First-principles data

r2SCAN run on Sc5SiTe4(100) surface [I4/m, no. 87], 18.2 Å thick film finished: mean density of states in a window of roughly ±0.2 eV centred on EF = 0.522 states/eV per atom
HSE06 run on Ag3Ga2, (0001) film, about 11 Å thick, with Sn for the outermost Ga (remark: doubtful: the cells may differ in a second way, such as a distortion that only some of them made, so their differences needn't come from the stated change) finished: mean density of states in a window of roughly ±0.2 eV centred on EF = 0.317 states/eV per atom
PBEsol run on K2N2Cl(010) surface [C2/m, no. 12], 12.6 Å thick film finished: mean density of states in a window of roughly ±0.2 eV centred on EF = 0.544 states/eV per atom
HSE06 run on La2AlSi(010) surface [Pmc21, no. 26], 18.2 Å thick film finished: mean density of states in a window of roughly ±0.2 eV centred on EF = 0.815 states/eV per atom
HISS run on Nb4VGa3(100) surface [I4/mcm, no. 140], 10.1 Å thick film finished: mean density of states in a window of roughly ±0.2 eV centred on EF = 0.544 states/eV per atom
BLYP run on FeCo2Ni [R3m, no. 160] finished: mean density of states in a window of roughly ±0.2 eV centred on EF = 0.950 states/eV per atom, ⟨vF⟩ = 2.968 10⁵ m/s, spin polarization ratio near the Fermi energy = -63.18 %, maximum local spin moment = 2.492 μ_B
HSE06 run on elemental gallium-III(110) surface [I4/mmm, no. 139], 9.9 Å thick film finished: mean density of states in a window of roughly ±0.2 eV centred on EF = 0.477 states/eV per atom
HSE06 run on LaHf2Ir2(100) surface [I4/mmm, no. 139], 4.5 Å thick film finished: mean density of states in a window of roughly ±0.2 eV centred on EF = 0.813 states/eV per atom
HSE06 run on Ti2V2C3(010) surface [C2/m, no. 12], 4.5 Å thick film finished: mean density of states in a window of roughly ±0.2 eV centred on EF = 0.415 states/eV per atom
PBEsol run on CaV3O8(110) surface [C2/m, no. 12], 14.0 Å thick film finished: mean density of states in a window of roughly ±0.2 eV centred on EF = 0.295 states/eV per atom, spin polarization ratio near the Fermi energy = 97.32 %, maximum local spin moment = 0.544 μ_B
HSE06 run on YScAuAg, (110)-oriented film, approximately 10 Å thick, with Mg on the outermost Ag sites finished: mean density of states in a window of roughly ±0.2 eV centred on EF = 0.746 states/eV per atom
LDA run on MnAsSe4 [C2/m], sheet, 2 layers finished: mean density of states in a window of roughly ±0.2 eV centred on EF = 0.402 states/eV per atom, spin polarization ratio near the Fermi energy = 12.45 %, maximum local spin moment = 2.640 μ_B
PBEsol run on AgCuAl(010) surface [P21/m, no. 11], 4.4 Å thick film (remark: doubtful) finished: mean density of states in a window of roughly ±0.2 eV centred on EF = 0.547 states/eV per atom
HSEsol run on CaPdAgSi2(100) surface [I-4m2, no. 119], 4.2 Å thick film (remark: doubtful) finished: mean density of states in a window of roughly ±0.2 eV centred on EF = 0.278 states/eV per atom
optB86b-vdW run on SrRuSn3 [I4mm, no. 107] finished: mean density of states in a window of roughly ±0.2 eV centred on EF = 0.726 states/eV per atom
OFR2 run on C49 titanium disilicide(110) surface, 17.0 Å thick film finished: mean density of states in a window of roughly ±0.2 eV centred on EF = 0.349 states/eV per atom
r2SCAN+SOC run on W3MoC4 [Imm2] finished: mean density of states in a window of roughly ±0.2 eV centred on EF = 0.152 states/eV per atom
TM run on Mg3PdIn, (001)-oriented film, slab thickness of about 9 Å, indexed in the ordered cell, In atoms nearest the surface replaced with Sn (remark: doubtful) finished: mean density of states in a window of roughly ±0.2 eV centred on EF = 0.302 states/eV per atom
HSEsol run on Y5AuTe4(001) surface [I4/m, no. 87], 9.1 Å thick film finished: mean density of states in a window of roughly ±0.2 eV centred on EF = 0.493 states/eV per atom
r2SCAN+D3(BJ) run on hafnium(IV) telluride [R-3m, no. 166], 2D slab, 1 monolayer finished: mean density of states in a window of roughly ±0.2 eV centred on EF = 0.192 states/eV per atom
rev-vdW-DF2 run on RhBi4 [P4/nbm, no. 125] finished: mean density of states in a window of roughly ±0.2 eV centred on EF = 0.562 states/eV per atom
r2SCAN run on Zr2O(010) surface [Pnnm, no. 58], 8.5 Å thick film finished: mean density of states in a window of roughly ±0.2 eV centred on EF = 1.130 states/eV per atom
optB88-vdW run on niobium(II) oxide(110) surface [Pm-3m, no. 221], 6.9 Å thick film finished: mean density of states in a window of roughly ±0.2 eV centred on EF = 0.796 states/eV per atom
PBEsol run on MgNi4P2 [R-3m, no. 166] finished: mean density of states in a window of roughly ±0.2 eV centred on EF = 0.554 states/eV per atom, modulus of rigidity (Hill average) = 46.29 GPa, VRH-averaged elastic modulus E = 124.0 GPa, elastic stiffness coefficient c11 = 284.3 GPa, elastic stiffness coefficient c12 = 133.2 GPa, elastic stiffness coefficient c13 = 86.31 GPa